Compound  System  Functional  Potential energy change at 6.73 fs [eV]  Potential energy change at 14.89 fs [eV]  Potential energy change at 25.4 fs [eV]  Potential energy change at 36.56 fs [eV]  Potential energy change at 53.1 fs [eV]  Potential energy change at 72.29 fs [eV]
Cl-terminated Si(100)-(2×1) (initially one Cl per dimer atom) with 6.8 Cl atoms per nm² replaced by F  recoil ejection of F from the surface, T = 0 K, cell area A = 1.18 nm², E_recoil = 6.915 eV, outward and ⊥ surface, outermost F bound to 1 surface Si, single trajectory  r²SCAN molecular dynamics  1.65  3.40  4.63  5.37  5.86  5.93